Relaxed structures from a DFT study of these cases:
- a Ga dangling bond (backed by three N) with added NH2 near the interface of HfO2 on GaN(0001)
- a Ga dangling bond (backed by three N) near the interface of HfO2 on GaN(0001)

They can include metastable forms and reference structures, such as a clean host or a free molecule. Learned potentials proposed many of the starting structures, and made any amorphous part.

A periodic cell (Ga75H5Hf36N76O73), relaxed in r2SCAN:
265
Lattice="11.4785 0 0 -0.4415 11.47 0 0.3635 -0.1144 23.3649" pbc="T T T"
N 6.712 0.422 0.082
N 8.942 2.603 0.073
N 5.77 3.378 0.07
N 2.557 3.974 0.109
N 10.971 4.724 0.136
N 4.879 6.382 0.121
N 1.824 7.024 0.12
N 10.243 7.873 0.1
N 0.989 10.254 0.105
N 0.563 1.591 0.178
N 6.989 8.637 0.204
N 4.154 9.346 0.21
N 8.001 5.64 0.271
N 9.321 10.928 0.32
N 3.662 0.98 0.364
Ga 4.36 4.57 0.713
Ga 0.55 8.43 0.692
Ga 8.807 9.078 0.713
Ga 8.477 0.848 0.779
Ga 10.726 2.914 0.81
Ga 7.541 3.791 0.772
Ga 1.253 5.266 0.788
Ga 9.828 6.107 0.817
Ga 5.83 10.08 0.835
Ga 2.789 10.598 0.759
Ga 5.386 1.629 0.865
Ga 2.238 2.202 0.892
Ga 6.622 6.861 0.941
Ga 3.535 7.605 0.881
Ga -0.344 11.387 0.978
N 8.461 0.771 2.747
N 7.567 3.824 2.747
N 4.434 4.581 2.713
N 0.505 8.4 2.7
N 8.873 9.143 2.718
N 5.372 1.55 2.799
N 2.26 2.265 2.827
N 10.669 3.012 2.781
N 1.348 5.326 2.755
N 9.77 6.109 2.774
N 6.655 6.863 2.845
N 3.565 7.627 2.811
N 5.816 9.983 2.792
N 2.72 10.675 2.754
N -0.384 11.422 2.876
Ga 6.704 0.281 3.419
Ga 3.601 0.986 3.399
Ga 8.894 2.545 3.401
Ga 5.788 3.345 3.387
Ga 2.686 4.069 3.395
Ga 11.076 4.811 3.405
Ga 8.013 5.597 3.421
Ga 4.877 6.342 3.42
Ga 1.786 7.112 3.394
Ga 10.216 7.903 3.373
Ga 7.122 8.674 3.404
Ga 4.047 9.425 3.395
Ga 0.973 10.146 3.417
Ga 9.3 10.919 3.404
Ga 0.495 1.756 3.454
N 5.796 3.326 5.343
N 10.206 7.9 5.349
N 6.694 0.253 5.364
N 3.594 1.003 5.351
N 0.488 1.776 5.394
N 8.892 2.545 5.367
N 2.695 4.08 5.357
N 11.081 4.834 5.372
N 8.005 5.609 5.375
N 4.9 6.368 5.368
N 1.801 7.125 5.36
N 7.123 8.661 5.364
N 4.036 9.416 5.355
N 0.944 10.171 5.374
N 9.316 10.94 5.361
Ga 11.529 -0.019 5.987
Ga 8.454 0.756 6.001
Ga 5.363 1.528 5.959
Ga 2.267 2.283 5.972
Ga 10.652 3.059 6.025
Ga 7.566 3.823 5.988
Ga 4.465 4.587 5.984
Ga 1.366 5.346 6.005
Ga 9.77 6.122 6.01
Ga 6.668 6.882 6
Ga 3.57 7.64 5.992
Ga 0.483 8.395 6.013
Ga 8.883 9.164 6.014
Ga 5.798 9.934 5.988
Ga 2.713 10.688 5.986
N 11.531 0.005 7.942
N 5.373 1.517 7.901
N 2.27 2.29 7.918
N 7.576 3.827 7.939
N 4.478 4.591 7.929
N 5.789 9.927 7.939
N 2.705 10.694 7.934
N 8.457 0.752 7.955
N 10.665 3.072 7.999
N 1.367 5.352 7.975
N 9.764 6.129 7.98
N 6.662 6.889 7.964
N 3.564 7.642 7.957
N 0.471 8.402 7.976
N 8.88 9.179 7.979
Ga 3.606 1.02 8.524
Ga 5.8 3.297 8.526
Ga 2.717 4.067 8.54
Ga 6.68 0.235 8.562
Ga 0.525 1.774 8.588
Ga 8.885 2.537 8.569
Ga 11.081 4.871 8.642
Ga 7.991 5.618 8.591
Ga 4.891 6.373 8.593
Ga 1.804 7.139 8.606
Ga 7.109 8.675 8.615
Ga 4.028 9.426 8.582
Ga 0.931 10.201 8.56
Ga 9.346 10.96 8.615
Ga 10.183 7.908 8.651
N 3.629 1.029 10.446
N 6.691 0.218 10.506
N 8.889 2.531 10.533
N 5.811 3.281 10.452
N 2.753 4.06 10.476
N 7.967 5.618 10.547
N 4.01 9.432 10.539
N 0.927 10.217 10.496
N 0.559 1.791 10.564
N 4.862 6.376 10.563
N 1.775 7.139 10.589
N 10.159 7.932 10.627
N 7.094 8.69 10.573
N 9.37 10.985 10.583
N 11.084 4.894 10.661
Ga 8.428 0.731 11.125
Ga 5.385 1.514 11.129
Ga 2.365 2.292 11.128
Ga 10.669 3.058 11.078
Ga 7.54 3.811 11.064
Ga 4.515 4.546 11.12
Ga 1.454 5.298 11.134
Ga 0.457 8.475 11.138
Ga 2.697 10.743 11.079
Ga 11.58 0.007 11.242
Ga 6.644 6.91 11.159
Ga 3.543 7.674 11.19
Ga 5.75 9.954 11.231
Ga 9.681 6.163 11.323
Ga 8.833 9.234 11.266
O 5.369 1.286 12.92
O 10.624 2.81 12.925
O 7.536 3.718 12.934
O 4.801 4.229 12.941
O 2.053 5.268 12.94
O 2.515 11.034 12.864
O 8.285 0.727 13.025
O 2.506 2.417 13.014
O 6.389 6.913 13.002
O 0.601 8.633 13.014
O 0.32 0.051 13.119
O 9.24 6.365 13.098
O 3.344 7.871 13.074
O 5.649 9.876 13.092
N 8.614 9.551 13.164
H 8.481 8.619 13.55
H 9.514 9.869 13.525
Hf 8.845 2.497 13.925
Hf 1.5 7.029 13.902
Hf 0.707 1.897 13.982
Hf 6.43 5.103 14.099
Hf 3.992 0.801 14.176
Hf 5.061 8.005 14.213
Hf 3.322 4.314 14.323
Hf 1.282 10.188 14.358
Hf 7.028 10.879 14.391
O 4.682 6.027 14.623
O 11.426 5.959 14.683
O 9.045 4.133 15.047
Hf 9.428 6.19 15.047
O 1.932 0.776 15.133
O 6.711 8.925 15.055
O 3.168 10.409 15.138
O 1.496 3.38 15.199
O 10.504 1.784 15.33
O 4.003 2.508 15.439
O 2.4 5.889 15.421
O 5.693 0.357 15.499
O 1.463 8.271 15.485
O 7.883 1.831 15.619
O 7.43 6.289 15.587
O 6.045 4.072 15.771
O -0.148 10.154 15.784
O 8.53 10.676 15.851
O 9.677 7.938 16.24
O 4.262 8.353 16.169
Hf 0.677 4.911 16.328
Hf 10.696 0.16 16.67
Hf 6.055 2.185 16.679
Hf 7.801 8.829 16.708
Hf 4.271 10.396 16.843
Hf 9.317 3.106 16.91
O 9.971 5.259 16.895
Hf 2.528 2.185 17.02
Hf 2.953 7.091 17.025
Hf -0.009 8.582 17.192
O 6.254 10.113 17.225
O 4.635 5.82 17.307
O 2.412 4.33 17.364
Hf 6.663 5.441 17.437
O 0.853 1.16 17.534
O 0.706 6.566 17.509
O 7.52 3.463 17.64
O 11.374 3.533 17.555
O 3.572 0.496 17.661
O 6.882 7.473 17.937
O 2.003 8.862 17.896
O 9.792 1.408 18.039
O 4.431 2.808 18.091
O 10.63 10.193 18.191
O 6.118 0.898 18.341
O 8.209 9.547 18.699
Hf 3.817 4.691 18.8
O 8.415 5.792 18.847
Hf 10.392 5.631 18.865
O 4.399 9.872 18.862
O 3.066 6.698 19.085
O 10.433 7.66 19.128
Hf 11.536 2.246 19.171
Hf 6.385 10.554 19.209
O 2.139 2.694 19.311
O 5.85 4.853 19.265
Hf 4.327 1.131 19.6
O 10.086 3.717 19.619
Hf 7.911 7.568 19.742
Hf 2.841 8.938 19.716
Hf 9.648 10.468 19.957
O 11.398 0.561 20.304
O 2.326 10.733 20.343
O 8.361 0.163 20.445
O 6.427 8.902 20.451
O 5.543 2.499 20.682
O 1.343 5.106 20.711
O 5.706 0.059 20.758
O 1.339 7.895 20.841
O 3.885 4.684 20.96
O 9.034 8.739 21.025
O 10.051 5.898 21.081
O 3.987 7.925 21.126
Hf 6.146 4.401 21.165
O 6.882 6.448 21.198
O 2.957 1.486 21.336
O 11.671 2.84 21.282
O 7.93 3.415 21.262
Hf 10.836 7.829 21.307
O 11.164 9.864 21.25
Hf 2.134 3.336 21.434
Hf 2.622 6.43 21.395
Hf 7.089 1.342 21.5
Hf 1.432 -0.045 21.614
Hf 9.99 3.918 21.654
Hf 5.758 8.015 22.072
H 8.264 5.756 22.642
H 3.977 0.97 22.71
H 9.785 10.818 22.673

A periodic cell (Ga75H5Hf36N76O73, charge +1, net moment 1 μB), relaxed in r2SCAN:
265
Lattice="11.4785 0 0 -0.4415 11.47 0 0.3635 -0.1144 23.3649" pbc="T T T"
N 6.719 0.421 0.077
N 8.947 2.604 0.066
N 5.778 3.38 0.071
N 2.564 3.978 0.107
N 10.978 4.726 0.133
N 4.891 6.381 0.11
N 1.833 7.027 0.135
N 10.252 7.875 0.093
N 0.998 10.254 0.104
N 0.572 1.592 0.166
N 7.001 8.638 0.201
N 4.165 9.346 0.208
N 8.011 5.638 0.263
N 9.33 10.928 0.321
N 3.67 0.979 0.363
Ga 4.37 4.569 0.719
Ga 0.556 8.432 0.701
Ga 8.817 9.08 0.72
Ga 8.484 0.847 0.779
Ga 10.731 2.913 0.806
Ga 7.548 3.789 0.776
Ga 1.258 5.264 0.797
Ga 9.837 6.109 0.82
Ga 5.842 10.081 0.841
Ga 2.8 10.596 0.763
Ga 5.394 1.628 0.868
Ga 2.246 2.201 0.892
Ga 6.632 6.861 0.939
Ga 3.554 7.605 0.887
Ga -0.337 11.39 0.978
N 8.47 0.763 2.747
N 7.577 3.815 2.748
N 4.445 4.573 2.717
N 0.515 8.393 2.704
N 8.884 9.136 2.721
N 5.382 1.542 2.801
N 2.269 2.257 2.827
N 10.678 3.002 2.779
N 1.358 5.317 2.759
N 9.78 6.101 2.776
N 6.666 6.856 2.844
N 3.579 7.62 2.814
N 5.827 9.976 2.795
N 2.732 10.667 2.755
N -0.373 11.416 2.876
Ga 6.714 0.274 3.425
Ga 3.612 0.979 3.403
Ga 8.904 2.535 3.405
Ga 5.799 3.335 3.392
Ga 2.698 4.058 3.4
Ga 11.086 4.799 3.406
Ga 8.021 5.588 3.422
Ga 4.889 6.333 3.424
Ga 1.799 7.104 3.394
Ga 10.226 7.895 3.377
Ga 7.132 8.665 3.408
Ga 4.058 9.418 3.401
Ga 0.984 10.141 3.419
Ga 9.31 10.913 3.406
Ga 0.505 1.749 3.458
N 6.705 0.238 5.371
N 3.606 0.989 5.357
N 0.5 1.76 5.401
N 8.902 2.526 5.373
N 5.808 3.309 5.351
N 2.708 4.062 5.362
N 11.095 4.813 5.373
N 8.014 5.59 5.377
N 4.913 6.351 5.374
N 1.818 7.108 5.36
N 10.219 7.884 5.355
N 7.133 8.646 5.37
N 4.049 9.403 5.361
N 0.957 10.16 5.376
N 9.327 10.925 5.367
Ga 8.464 0.738 6.01
Ga 5.375 1.512 5.968
Ga 2.279 2.267 5.979
Ga 10.662 3.039 6.031
Ga 7.577 3.803 5.995
Ga 4.477 4.57 5.99
Ga 1.379 5.328 6.004
Ga 9.782 6.099 5.999
Ga 6.681 6.866 6.002
Ga 3.585 7.626 5.995
Ga 0.502 8.381 6.003
Ga 8.893 9.149 6.015
Ga 5.81 9.921 5.995
Ga 2.726 10.675 5.992
Ga 11.098 11.435 5.991
N 5.388 1.493 7.913
N 2.281 2.266 7.929
N 4.49 4.568 7.938
N 2.721 10.676 7.944
N 11.538 -0.019 7.954
N 8.468 0.722 7.971
N 10.671 3.042 8.012
N 7.588 3.798 7.954
N 1.381 5.329 7.978
N 9.778 6.092 7.968
N 6.677 6.867 7.972
N 3.584 7.623 7.964
N 0.5 8.382 7.965
N 8.893 9.153 7.988
N 5.803 9.912 7.951
Ga 3.622 1 8.537
Ga 5.809 3.273 8.536
Ga 2.73 4.043 8.545
Ga 6.691 0.215 8.587
Ga 0.536 1.749 8.595
Ga 8.892 2.502 8.587
Ga 11.097 4.841 8.635
Ga 8.006 5.591 8.586
Ga 4.905 6.349 8.596
Ga 1.825 7.115 8.601
Ga 10.215 7.869 8.601
Ga 7.114 8.655 8.615
Ga 4.044 9.407 8.593
Ga 0.947 10.18 8.558
Ga 9.355 10.934 8.623
N 6.699 0.199 10.539
N 3.645 1.007 10.464
N 5.817 3.255 10.467
N 2.763 4.031 10.486
N 7.988 5.588 10.549
N 0.939 10.193 10.498
N 0.564 1.759 10.576
N 8.89 2.473 10.566
N 4.879 6.351 10.571
N 1.802 7.111 10.592
N 10.215 7.864 10.565
N 7.106 8.671 10.59
N 4.032 9.413 10.554
N 9.376 10.93 10.623
N 11.101 4.854 10.66
Ga 2.371 2.264 11.133
Ga 10.671 3.022 11.079
Ga 7.549 3.781 11.062
Ga 4.523 4.522 11.126
Ga 1.469 5.273 11.136
Ga 0.488 8.445 11.117
Ga 8.89 9.134 11.146
Ga 2.711 10.718 11.083
Ga 8.43 0.669 11.191
Ga 5.394 1.494 11.166
Ga 6.66 6.88 11.156
Ga 3.566 7.654 11.193
Ga 11.595 -0.023 11.26
Ga 9.713 6.121 11.292
Ga 5.759 9.949 11.282
O 10.587 2.793 12.93
O 7.528 3.7 12.935
O 2.059 5.261 12.946
O 2.494 11.029 12.865
O 5.367 1.283 12.971
O 2.503 2.383 13.031
O 4.801 4.218 12.955
O 6.427 6.921 13.005
O 0.58 8.621 13.004
O 0.306 0.056 13.134
O 8.307 0.582 13.122
O 9.282 6.383 13.079
O 3.366 7.881 13.078
N 8.942 8.956 13.085
O 5.652 9.921 13.142
H 8.127 8.659 13.633
H 9.751 9.164 13.669
Hf 8.81 2.461 13.915
Hf 1.518 7.035 13.89
Hf 0.683 1.919 13.991
Hf 6.417 5.103 14.1
Hf 3.91 0.841 14.167
Hf 5.104 8.047 14.194
Hf 3.329 4.332 14.341
Hf 1.248 10.192 14.35
O 4.691 6.048 14.607
O 11.431 5.968 14.684
Hf 6.864 11.111 14.696
O 6.832 8.984 14.974
O 8.983 4.096 15.062
Hf 9.434 6.169 15.056
O 1.856 0.783 15.157
O 1.474 3.404 15.193
O 3.099 10.451 15.163
O 10.456 1.823 15.361
O 2.41 5.906 15.421
O 7.747 1.702 15.533
O 3.956 2.54 15.464
O 1.472 8.275 15.473
O 5.544 0.421 15.563
O 7.437 6.308 15.578
O 6.022 4.097 15.781
O 11.299 10.124 15.774
O 8.557 10.712 15.853
O 4.299 8.387 16.119
O 9.681 7.928 16.226
Hf 0.696 4.936 16.335
Hf 10.735 0.172 16.675
Hf 5.991 2.236 16.724
Hf 7.826 8.838 16.686
Hf 9.368 3.122 16.924
O 9.994 5.254 16.879
Hf 4.187 10.404 16.866
Hf 2.983 7.126 16.996
Hf 2.51 2.219 17.066
O 6.246 10.201 17.097
Hf 0.006 8.584 17.201
O 4.652 5.857 17.302
O 2.426 4.355 17.368
Hf 6.674 5.463 17.435
O 0.727 6.593 17.506
O 0.851 1.167 17.562
O 7.534 3.457 17.594
O 11.399 3.549 17.571
O 3.549 0.52 17.717
O 6.874 7.513 17.916
O 2.054 8.913 17.858
O 9.793 1.413 18.038
O 4.422 2.837 18.111
O 10.641 10.201 18.192
O 6.117 0.925 18.354
O 8.196 9.585 18.663
Hf 3.823 4.745 18.809
O 8.42 5.827 18.811
O 4.442 9.821 18.838
Hf 10.395 5.649 18.872
O 3.072 6.733 19.056
O 10.465 7.677 19.108
Hf 11.526 2.256 19.196
Hf 6.383 10.582 19.162
O 2.121 2.713 19.314
O 5.863 4.86 19.257
Hf 4.316 1.153 19.642
O 10.068 3.729 19.608
Hf 7.895 7.596 19.734
Hf 2.859 8.929 19.714
Hf 9.65 10.486 19.951
O 11.404 0.569 20.32
O 8.36 0.171 20.429
O 6.438 8.936 20.448
O 2.366 10.729 20.358
O 5.71 0.059 20.741
O 5.54 2.51 20.698
O 1.363 5.126 20.718
O 1.357 7.903 20.843
O 3.897 4.706 20.959
O 9.043 8.748 20.993
O 10.06 5.911 21.058
O 4.002 7.92 21.118
Hf 6.146 4.414 21.175
O 6.888 6.466 21.18
O 11.171 9.871 21.24
O 2.954 1.501 21.33
O 11.659 2.865 21.279
O 7.928 3.425 21.259
Hf 10.848 7.843 21.304
Hf 2.126 3.354 21.444
Hf 2.635 6.444 21.433
Hf 7.092 1.343 21.498
Hf 1.451 -0.055 21.621
Hf 9.979 3.93 21.659
Hf 5.773 8.036 22.071
H 8.272 5.763 22.637
H 3.99 0.968 22.71
H 9.794 10.818 22.674

A periodic cell (Ga75H5Hf36N76O73, charge +1, net moment 1 μB), relaxed in r2SCAN:
265
Lattice="11.4785 0 0 -0.4415 11.47 0 0.3635 -0.1144 23.3649" pbc="T T T"
N 6.723 0.421 0.077
N 8.951 2.604 0.066
N 5.782 3.38 0.071
N 2.568 3.978 0.107
N 10.982 4.726 0.133
N 4.896 6.381 0.11
N 1.838 7.027 0.135
N 10.256 7.875 0.093
N 1.002 10.254 0.104
N 0.577 1.592 0.166
N 7.006 8.637 0.201
N 4.17 9.346 0.207
N 8.016 5.638 0.263
N 9.334 10.928 0.32
N 3.675 0.979 0.363
Ga 4.375 4.569 0.719
Ga 0.56 8.432 0.702
Ga 8.821 9.08 0.72
Ga 8.488 0.847 0.779
Ga 10.736 2.913 0.806
Ga 7.552 3.789 0.776
Ga 1.263 5.264 0.797
Ga 9.841 6.108 0.82
Ga 5.846 10.08 0.84
Ga 2.804 10.596 0.763
Ga 5.399 1.628 0.868
Ga 2.251 2.201 0.892
Ga 6.636 6.86 0.939
Ga 3.558 7.605 0.887
Ga -0.333 11.39 0.978
N 8.474 0.763 2.747
N 7.581 3.814 2.748
N 4.449 4.573 2.717
N 0.519 8.393 2.704
N 8.888 9.136 2.721
N 5.386 1.541 2.801
N 2.274 2.257 2.827
N 10.683 3.002 2.779
N 1.362 5.317 2.759
N 9.784 6.101 2.775
N 6.67 6.855 2.844
N 3.584 7.62 2.814
N 5.832 9.975 2.795
N 2.736 10.667 2.755
N -0.369 11.416 2.876
Ga 6.718 0.273 3.425
Ga 3.616 0.978 3.403
Ga 8.908 2.535 3.405
Ga 5.803 3.335 3.392
Ga 2.702 4.058 3.4
Ga 11.09 4.799 3.406
Ga 8.026 5.587 3.422
Ga 4.894 6.333 3.424
Ga 1.803 7.103 3.394
Ga 10.23 7.894 3.377
Ga 7.136 8.665 3.407
Ga 4.063 9.417 3.401
Ga 0.988 10.141 3.419
Ga 9.315 10.913 3.406
Ga 0.509 1.749 3.458
N 6.71 0.238 5.37
N 3.61 0.988 5.357
N 0.504 1.759 5.401
N 8.906 2.526 5.373
N 5.813 3.309 5.351
N 2.713 4.062 5.362
N 11.099 4.812 5.373
N 8.018 5.59 5.377
N 4.917 6.351 5.374
N 1.822 7.107 5.36
N 10.223 7.883 5.355
N 7.137 8.645 5.37
N 4.053 9.402 5.361
N 0.961 10.159 5.376
N 9.331 10.925 5.367
Ga 8.469 0.738 6.01
Ga 5.379 1.511 5.968
Ga 2.283 2.266 5.979
Ga 10.666 3.039 6.031
Ga 7.581 3.803 5.995
Ga 4.481 4.57 5.989
Ga 1.383 5.328 6.004
Ga 9.786 6.099 5.999
Ga 6.685 6.865 6.002
Ga 3.59 7.625 5.995
Ga 0.506 8.38 6.003
Ga 8.897 9.148 6.015
Ga 5.814 9.92 5.995
Ga 2.731 10.674 5.992
Ga 11.102 11.435 5.992
N 5.392 1.493 7.913
N 2.285 2.265 7.929
N 4.495 4.568 7.938
N 2.725 10.675 7.944
N 11.542 -0.02 7.954
N 8.472 0.722 7.971
N 10.675 3.042 8.012
N 7.592 3.797 7.954
N 1.385 5.328 7.978
N 9.782 6.092 7.969
N 6.681 6.867 7.972
N 3.588 7.622 7.964
N 0.504 8.381 7.965
N 8.897 9.152 7.988
N 5.807 9.911 7.951
Ga 3.626 0.999 8.536
Ga 5.813 3.272 8.536
Ga 2.734 4.043 8.545
Ga 6.695 0.215 8.587
Ga 0.54 1.748 8.595
Ga 8.896 2.502 8.587
Ga 11.101 4.84 8.635
Ga 8.01 5.591 8.586
Ga 4.91 6.349 8.596
Ga 1.829 7.115 8.601
Ga 10.219 7.869 8.601
Ga 7.118 8.654 8.615
Ga 4.048 9.407 8.593
Ga 0.95 10.18 8.558
Ga 9.359 10.934 8.623
N 6.703 0.199 10.539
N 3.649 1.007 10.464
N 5.821 3.255 10.467
N 2.767 4.031 10.486
N 7.992 5.588 10.549
N 0.943 10.193 10.499
N 0.568 1.758 10.576
N 8.895 2.473 10.566
N 4.883 6.351 10.571
N 1.806 7.111 10.592
N 10.219 7.864 10.566
N 7.11 8.671 10.591
N 4.037 9.412 10.554
N 9.38 10.93 10.623
N 11.105 4.853 10.661
Ga 2.375 2.263 11.133
Ga 10.675 3.022 11.079
Ga 7.553 3.78 11.062
Ga 4.527 4.521 11.127
Ga 1.473 5.272 11.137
Ga 0.492 8.445 11.117
Ga 8.894 9.134 11.147
Ga 2.715 10.718 11.083
Ga 8.434 0.669 11.191
Ga 5.398 1.493 11.166
Ga 6.664 6.88 11.156
Ga 3.57 7.653 11.193
Ga 11.599 -0.023 11.26
Ga 9.717 6.122 11.293
Ga 5.763 9.948 11.283
O 10.591 2.792 12.931
O 7.533 3.7 12.935
O 2.064 5.26 12.947
O 2.498 11.028 12.865
O 5.37 1.283 12.971
O 2.507 2.382 13.03
O 4.805 4.218 12.955
O 6.431 6.92 13.005
O 0.584 8.62 13.004
O 0.311 0.056 13.134
O 8.31 0.582 13.122
O 9.285 6.383 13.079
O 3.371 7.88 13.079
N 8.947 8.959 13.087
O 5.656 9.921 13.143
H 8.135 8.662 13.638
H 9.757 9.169 13.669
Hf 8.815 2.46 13.915
Hf 1.523 7.035 13.89
Hf 0.688 1.919 13.991
Hf 6.423 5.103 14.1
Hf 3.914 0.841 14.167
Hf 5.109 8.046 14.194
Hf 3.335 4.332 14.343
Hf 1.252 10.191 14.35
O 4.696 6.048 14.608
O 11.436 5.968 14.683
Hf 6.868 11.111 14.697
O 6.838 8.984 14.974
O 8.985 4.096 15.062
Hf 9.439 6.169 15.056
O 1.86 0.783 15.157
O 1.479 3.404 15.193
O 3.103 10.452 15.163
O 10.46 1.823 15.361
O 2.415 5.906 15.422
O 7.751 1.702 15.534
O 3.959 2.54 15.465
O 1.476 8.275 15.473
O 5.548 0.422 15.563
O 7.441 6.308 15.578
O 6.026 4.097 15.781
O 11.303 10.124 15.774
O 8.562 10.712 15.852
O 4.304 8.387 16.118
O 9.685 7.928 16.226
Hf 0.701 4.936 16.336
Hf 10.739 0.172 16.675
Hf 5.995 2.236 16.725
Hf 7.831 8.837 16.686
Hf 9.372 3.122 16.925
O 9.998 5.253 16.879
Hf 4.192 10.405 16.866
Hf 2.988 7.127 16.997
Hf 2.513 2.219 17.067
O 6.251 10.202 17.095
Hf 0.011 8.584 17.2
O 4.657 5.857 17.302
O 2.431 4.355 17.368
Hf 6.678 5.463 17.435
O 0.731 6.593 17.507
O 0.855 1.167 17.563
O 7.538 3.457 17.594
O 11.404 3.548 17.571
O 3.553 0.52 17.718
O 6.879 7.514 17.916
O 2.058 8.913 17.858
O 9.797 1.413 18.037
O 4.426 2.837 18.111
O 10.645 10.201 18.191
O 6.12 0.924 18.354
O 8.201 9.585 18.662
Hf 3.827 4.745 18.809
O 8.424 5.827 18.811
O 4.447 9.819 18.837
Hf 10.398 5.649 18.872
O 3.077 6.733 19.056
O 10.467 7.677 19.108
Hf 11.53 2.257 19.196
Hf 6.387 10.581 19.161
O 2.125 2.714 19.314
O 5.867 4.86 19.257
Hf 4.32 1.153 19.642
O 10.072 3.729 19.608
Hf 7.901 7.597 19.735
Hf 2.863 8.93 19.714
Hf 9.655 10.487 19.951
O 11.409 0.569 20.32
O 8.364 0.172 20.429
O 6.443 8.936 20.448
O 2.371 10.73 20.357
O 5.714 0.059 20.74
O 5.544 2.51 20.699
O 1.367 5.127 20.719
O 1.361 7.903 20.843
O 3.901 4.706 20.959
O 9.048 8.749 20.994
O 10.064 5.911 21.058
O 4.006 7.92 21.118
Hf 6.15 4.414 21.176
O 6.893 6.466 21.18
O 11.177 9.87 21.239
O 2.958 1.502 21.33
O 11.663 2.865 21.279
O 7.932 3.424 21.258
Hf 10.852 7.843 21.304
Hf 2.129 3.354 21.445
Hf 2.639 6.445 21.433
Hf 7.096 1.342 21.498
Hf 1.455 -0.055 21.621
Hf 9.982 3.93 21.659
Hf 5.778 8.035 22.07
H 8.275 5.763 22.637
H 3.995 0.968 22.71
H 9.798 10.818 22.673
